the reaction H2* → 2 H* on Si-terminated tetragonal WSi2(112) precovered with 12.1 Si per nm² (cell cross-section 1.24 nm^2) was studied in harmonic transition-state theory on rev-vdW-DF2 (remark: this method missed its lab check on clean surfaces' barriers; the surface itself rearranges), where its log10 of the forward rate constant in s⁻¹ at 200 °C equals 0.8, its log10 of the forward rate constant in s⁻¹ at 300 °C equals 2.4, its log10 of the forward rate constant in s⁻¹ at 400 °C equals 3.4, its log10 of the site-normalized backward rate constant in s⁻¹ at unit coverages, 300 °C equals 1.6 and its log10 of the fraction of gas-phase collisions with the surface that lead to reaction at 300 °C equals -9.2.

the elementary step cyclo[C(C(CH)(CH3))CHCHC(CH3)(O)CHCH]* + O* -> cyclo[C(C(CH)(CH3))CCHC(CH3)(O)CHCH]* + OH* on the Ru(10-11) surface was studied in harmonic transition-state theory on rev-vdW-DF2 (remark: this method missed its lab check on barriers), where its log10 of the forward rate constant in site⁻¹ s⁻¹ at 200 °C and unit coverages equals -2.8, its log10 of the forward rate constant in site⁻¹ s⁻¹ at 300 °C and unit coverages equals 0.1 and its log10 of the forward rate constant in site⁻¹ s⁻¹ at 400 °C and unit coverages equals 2.1.

the reaction Ru(cyclo[CH2CHCHCHCHCH])(CO)3* → Ru(CO)3* + cyclo[CH2CHCHCHCHCH]* on Ru/Si-terminated CsCl-type RuSi(110) was studied in harmonic transition-state theory on r2SCAN+rVV10//rev-vdW-DF2 (remark: the same calculation in rev-vdW-DF2 missed its lab check on barriers; an adsorbate's ring lies on the surface, and has nearly left its metal; only an estimate, as no saddle converged), where its log10 of the forward rate constant in s⁻¹ at 200 °C equals 8.3, its log10 of the forward rate constant in s⁻¹ at 300 °C equals 9.2 and its log10 of the forward rate constant in s⁻¹ at 400 °C equals 9.8.

the reaction Ir(hfac)(a) + H(a) → Ir(a) + Hhfac(a) on Ir(100) (Hhfac: hexafluoroacetylacetone (enol), hfac: hexafluoroacetylacetonate) was studied in harmonic transition-state theory on RPBE//rev-vdW-DF2 (remark: only an estimate, as no saddle converged), where its log10 of the forward rate constant in site⁻¹ s⁻¹ at 200 °C and unit coverages equals 4.9, its log10 of the forward rate constant in site⁻¹ s⁻¹ at 300 °C and unit coverages equals 6.5, its log10 of the forward rate constant in site⁻¹ s⁻¹ at 400 °C and unit coverages equals 7.6 and its log10 of the site-normalized backward rate constant in s⁻¹ at unit coverages, 300 °C equals 6.4.

Within harmonic transition-state theory on r2SCAN+rVV10//rev-vdW-DF2, the reaction ScCp3* → ScCp2* + (Cp)* on Al/Sc-terminated Al3Sc(111) precovered with 6.9 H per nm² (2.03 nm² cell) (remark: the same calculation in rev-vdW-DF2 missed its lab check on clean surfaces' barriers; the surface itself rearranges; the search may have missed a lower arrangement of the layer; only an estimate, as no saddle converged; may be too fast, as any rise to the separated fragments isn't counted) is found to have a log10 of the forward rate constant in s⁻¹ at 200 °C of 9.4, a log10 of the forward rate constant in s⁻¹ at 300 °C of 9.9 and a log10 of the forward rate constant in s⁻¹ at 400 °C of 10.3.

the reaction Al(EtCp)I* → Al(EtCp)* + I* on Al/Ir-terminated IrAl(110) was studied in harmonic transition-state theory on rev-vdW-DF2 (remark: this method missed its lab check on barriers; an adsorbate's ring lies on the surface, and has nearly left its metal; the barrier may be far too high, as the path may not begin at the reactant's lowest pose; no saddle, as the path falls straight to the products), where its log10 of the forward rate constant in s⁻¹ at 200 °C equals 8.0, its log10 of the forward rate constant in s⁻¹ at 300 °C equals 9.1 and its log10 of the forward rate constant in s⁻¹ at 400 °C equals 9.9.

Within harmonic transition-state theory on optB88-vdW//rev-vdW-DF2, bond cleavage in adsorbed CH3CH2CH2CH yielding CH3CH2CH2C* + H* on the Mo/Si termination of tetragonal MoSi2(110) (remark: the same calculation in rev-vdW-DF2 missed its lab check on barriers) is found to have a log10 of the forward rate constant in s⁻¹ at 200 °C of 11.5, a log10 of the forward rate constant in s⁻¹ at 300 °C of 11.8, a log10 of the forward rate constant in s⁻¹ at 400 °C of 12.1 and a log10 of the site-normalized backward rate constant in s⁻¹ at unit coverages, 300 °C of 6.7.

the reaction Si2Cl6* → SiCl2SiCl3* + Cl* on Si-terminated IrSi(011) (axes b < a < c) precovered with 19.1 Ir per nm² (1.57 nm² cell) was studied in harmonic transition-state theory on RPBE//rev-vdW-DF2 (remark: the surface itself rearranges; the saddle is mainly another motion than the bond's breaking; may be too fast, as any rise to the separated fragments isn't counted; the reactant is unbound in this method, so this means little), where its log10 of the forward rate constant in s⁻¹ at 200 °C equals 8.3, its log10 of the forward rate constant in s⁻¹ at 300 °C equals 9.0 and its log10 of the forward rate constant in s⁻¹ at 400 °C equals 9.5.

Within harmonic transition-state theory on optB88-vdW//rev-vdW-DF2, the reaction SiH3CH3* → SiH2CH3* + H* on Ni-terminated δ-Ni2Si(100) (axes b < a < c) precovered with 13.4 Si per nm² (1.05 nm² cell) (remark: the same calculation in rev-vdW-DF2 missed its lab check on clean surfaces' barriers; the surface itself rearranges) is found to have a log10 of the forward rate constant in s⁻¹ at 200 °C of 4.4, a log10 of the forward rate constant in s⁻¹ at 300 °C of 5.7, a log10 of the forward rate constant in s⁻¹ at 400 °C of 6.6, a log10 of the site-normalized backward rate constant in s⁻¹ at unit coverages, 300 °C of -3.4 and a log10 of the fraction of gas-phase collisions with the surface that lead to reaction at 300 °C of -5.4.

the reaction ZrCp2Cl2* + H* → ZrCpCl2* + CpH* on Al-terminated D023-ZrAl3(110) was studied in harmonic transition-state theory on rev-vdW-DF2 (remark: this method missed its lab check on barriers; a lower path, on which other bonds change too, may exist; only an estimate, as no saddle converged), where its log10 of the forward rate constant in site⁻¹ s⁻¹ at 200 °C and unit coverages equals -2.9, its log10 of the forward rate constant in site⁻¹ s⁻¹ at 300 °C and unit coverages equals -0.2, its log10 of the forward rate constant in site⁻¹ s⁻¹ at 400 °C and unit coverages equals 1.8 and its log10 of the site-normalized backward rate constant in s⁻¹ at unit coverages, 300 °C equals -2.3.

*SiHF3 → *SiF3 + *H on the Co/Si-terminated CoSi2(110) facet was studied in harmonic transition-state theory on RPBE//rev-vdW-DF2 (remark: it probably has a faster way to split), where its log10 of the forward rate constant in s⁻¹ at 200 °C equals 4.9, its log10 of the forward rate constant in s⁻¹ at 300 °C equals 6.1, its log10 of the forward rate constant in s⁻¹ at 400 °C equals 7.0, its log10 of the site-normalized backward rate constant in s⁻¹ at unit coverages, 300 °C equals 2.9 and its log10 of the fraction of gas-phase collisions with the surface that lead to reaction at 300 °C equals -9.9.

the reaction Al(N(CH3)2)F* → Al(N(CH3)2)* + F* on Al/Ru-terminated RuAl(110) was studied in harmonic transition-state theory on r2SCAN+rVV10//rev-vdW-DF2 (remark: the same calculation in rev-vdW-DF2 missed its lab check on barriers; the slab's lower magnetic state isn't used), where its log10 of the forward rate constant in s⁻¹ at 200 °C equals 3.5, its log10 of the forward rate constant in s⁻¹ at 300 °C equals 5.4, its log10 of the forward rate constant in s⁻¹ at 400 °C equals 6.8 and its log10 of the site-normalized backward rate constant in s⁻¹ at unit coverages, 300 °C equals 13.1.

Within harmonic transition-state theory on rev-vdW-DF2, the elementary step SiCl(ads) + H(ads) → HCl(ads) + Si(ads) on Rh(211) (remark: this method missed its lab check on barriers; a lower path, on which other bonds change too, may exist; the path's real top is probably higher; probably too high; only an estimate, as no saddle converged; a reactant or product has no intact minimum) is found to have a log10 of the forward rate constant in site⁻¹ s⁻¹ at 200 °C and unit coverages of -16.1, a log10 of the forward rate constant in site⁻¹ s⁻¹ at 300 °C and unit coverages of -10.6 and a log10 of the forward rate constant in site⁻¹ s⁻¹ at 400 °C and unit coverages of -6.8.

Within harmonic transition-state theory on RPBE//rev-vdW-DF2, the reaction Ni(acac)2* → Ni(acac)* + acac* on Al/Ni-terminated NiAl(110) precovered with 1.8 CH3CH(CH2)CH3 per nm² (1.64 nm² cell, acac: acetylacetonate) (remark: the barrier may be far too high, as the top wasn't joined to the reactant; no saddle, as the path falls straight to the products; may be too fast, as any rise to the separated fragments isn't counted; the reactant is unbound in this method, so this means little) is found to have a log10 of the forward rate constant in s⁻¹ at 200 °C of 5.0, a log10 of the forward rate constant in s⁻¹ at 300 °C of 6.3 and a log10 of the forward rate constant in s⁻¹ at 400 °C of 7.2.

the transfer of one hydrogen atom from CH3CH2I* to the surface, leaving CH2CH2I*, on Mo(110) initially covered with 2.3 EtCp groups/nm² (cell cross-section 1.75 nm^2) was studied in harmonic transition-state theory on r2SCAN+rVV10//rev-vdW-DF2 (remark: the same calculation in rev-vdW-DF2 missed its lab check on clean surfaces' barriers; the path may rise further; only an estimate, as no saddle converged; may be too fast, as any rise to the separated fragments isn't counted; a reactant or product has no intact minimum; further bonds break past the saddle), where its log10 of the forward rate constant in s⁻¹ at 200 °C equals 8.9, its log10 of the forward rate constant in s⁻¹ at 300 °C equals 9.4 and its log10 of the forward rate constant in s⁻¹ at 400 °C equals 9.8.

the reaction C2H4* → 2 CH2* on Al/Cu-terminated θ-CuAl2(101) was studied in harmonic transition-state theory on rev-vdW-DF2 (remark: this method missed its lab check on barriers; the saddle has no imaginary mode on a rigid slab), where its log10 of the forward rate constant in s⁻¹ at 200 °C equals 4.0, its log10 of the forward rate constant in s⁻¹ at 300 °C equals 5.6, its log10 of the forward rate constant in s⁻¹ at 400 °C equals 6.7, its log10 of the site-normalized backward rate constant in s⁻¹ at unit coverages, 300 °C equals 7.8 and its log10 of the fraction of gas-phase collisions with the surface that lead to reaction at 300 °C equals -6.6.

Within harmonic transition-state theory on r2SCAN+rVV10//rev-vdW-DF2, the splitting of surface-bound CH3CHCH2N(CH3)CH3 into surface-bound CH3N(CH3)CH2CHCH2 and one hydrogen adatom on the nickel/silicon-terminated (010) face of NiSi (b the shortest axis, c the longest) (remark: the same calculation in rev-vdW-DF2 missed its lab check on barriers) is found to have a log10 of the forward rate constant in s⁻¹ at 200 °C of -2.8, a log10 of the forward rate constant in s⁻¹ at 300 °C of -0.1, a log10 of the forward rate constant in s⁻¹ at 400 °C of 1.8 and a log10 of the site-normalized backward rate constant in s⁻¹ at unit coverages, 300 °C of -5.1.

the elementary step *Hf(NH3)Cl2 → *Hf(HCl)(NH2)Cl on the Hf/N-terminated (100) surface of HfN was studied in harmonic transition-state theory on RPBE//rev-vdW-DF2 (remark: only an estimate, as no saddle converged), where its log10 of the forward rate constant in s⁻¹ at 200 °C equals -3.0, its log10 of the forward rate constant in s⁻¹ at 300 °C equals -0.2, its log10 of the forward rate constant in s⁻¹ at 400 °C equals 1.8 and its log10 of the reverse rate constant in s⁻¹ at 300 °C equals 12.2.

the reaction SiFN(CH3)2* → N(CH3)2* + SiF* on Si/Ti-terminated C54-TiSi2(131) (axes a < b < c) was studied in harmonic transition-state theory on optB88-vdW//rev-vdW-DF2 (remark: the same calculation in rev-vdW-DF2 missed its lab check on barriers), where its log10 of the forward rate constant in s⁻¹ at 200 °C equals 9.5, its log10 of the forward rate constant in s⁻¹ at 300 °C equals 10.2, its log10 of the forward rate constant in s⁻¹ at 400 °C equals 10.7 and its log10 of the site-normalized backward rate constant in s⁻¹ at unit coverages, 300 °C equals 10.9.

Within harmonic transition-state theory on r2SCAN+rVV10//rev-vdW-DF2, the surface reaction CHCCHCHCHO(ads) + O(ads) → CHCCHCHCO(ads) + OH(ads) on Pt(111) (remark: the same calculation in rev-vdW-DF2 missed its lab check on barriers) is found to have a log10 of the forward rate constant in site⁻¹ s⁻¹ at 200 °C and unit coverages of -2.5, a log10 of the forward rate constant in site⁻¹ s⁻¹ at 300 °C and unit coverages of 0.3, a log10 of the forward rate constant in site⁻¹ s⁻¹ at 400 °C and unit coverages of 2.3 and a log10 of the site-normalized backward rate constant in s⁻¹ at unit coverages, 300 °C of -5.6.

Within harmonic transition-state theory on optB88-vdW//rev-vdW-DF2, the surface reaction Al(CH3CH(CH2)CH3)F(ads) → Al(CH3CH(CH2)CH3)(ads) + F(ads) on Ni2Al3(10-11) with Al termination (remark: the same calculation in rev-vdW-DF2 missed its lab check on barriers) is found to have a log10 of the forward rate constant in s⁻¹ at 200 °C of 10.0, a log10 of the forward rate constant in s⁻¹ at 300 °C of 10.5, a log10 of the forward rate constant in s⁻¹ at 400 °C of 10.9 and a log10 of the site-normalized backward rate constant in s⁻¹ at unit coverages, 300 °C of 8.0.

the process Mo(NH)I(a) → Mo(HI)N(a) on a β-Mo2N(001) slab terminated by Mo/N was studied in harmonic transition-state theory on RPBE//rev-vdW-DF2 (remark: the program warned about an electronic state; a lower path, on which other bonds change too, may exist), where its log10 of the forward rate constant in s⁻¹ at 200 °C equals -17.3, its log10 of the forward rate constant in s⁻¹ at 300 °C equals -12.0 and its log10 of the forward rate constant in s⁻¹ at 400 °C equals -8.2.

the loss of one N(CH3)2 ligand from Al(N(CH3)2)2(Cp)* to give Al(N(CH3)2)(Cp)* and N(CH3)2* on the Al/Rh termination of RhAl(110) was studied in harmonic transition-state theory on optB88-vdW//rev-vdW-DF2 (remark: the same calculation in rev-vdW-DF2 missed its lab check on barriers; an adsorbate's ring lies on the surface, and has nearly left its metal), where its log10 of the forward rate constant in s⁻¹ at 200 °C equals 9.2, its log10 of the forward rate constant in s⁻¹ at 300 °C equals 10.2 and its log10 of the forward rate constant in s⁻¹ at 400 °C equals 10.9.

Within harmonic transition-state theory on RPBE//rev-vdW-DF2, the reaction Ti(CH3)Cp2* → Ti(CH3)(Cp)* + (Cp)* on Si-terminated TiSi(210) (axes b < c < a) (remark: the barrier may be too low, as DFT didn't follow the whole path) is found to have a log10 of the forward rate constant in s⁻¹ at 200 °C of 7.4, a log10 of the forward rate constant in s⁻¹ at 300 °C of 8.4, a log10 of the forward rate constant in s⁻¹ at 400 °C of 9.1 and a log10 of the site-normalized backward rate constant in s⁻¹ at unit coverages, 300 °C of 1.1.